Compound	Space group	Case	Method	Result	observed
cubic BaF2	Fm-3m	-	DFT-LDA	hole conductivity effective mass (directional harmonic mean) 3.485 m_0	-
elemental ruthenium	-	at a pressure of 9 GPa	DFT-LDA	mean density of states in a window of roughly ±0.2 eV centred on E_F 0.716 states/eV per atom; mean carrier speed at the Fermi energy 7.456 10⁵ m/s	-
Cs2AgBiCl6 double perovskite	Fm-3m	at 1 GPa	DFT-LDA	hole conductivity effective mass (directional harmonic mean) 0.365 m_0	-
C₂GeSi	P4̄m2	-	revPBE+D3(BJ)	effective mass of electrons 0.29 m_0	-
half-Heusler LiZnAs	F-43m	-	HSE06@PBE	calculated band gap 1.6 eV	band gap = 1.51 eV
rutile SnO2	P42/mnm	-	r2SCAN+rVV10	hole conductivity effective mass (directional harmonic mean) 1.412 m_0	-
scandium aluminum nitride ScAl₂N₃	P3̄m1	-	PET-MAD-S 1.6 (machine-learned potential)	cell volume per atom 9 A^3/atom	-
STeZn₂	P4̄m2	+1.5% (001) biaxial strain	GGA-PBEsol	cell volume per atom 24 A^3/atom	-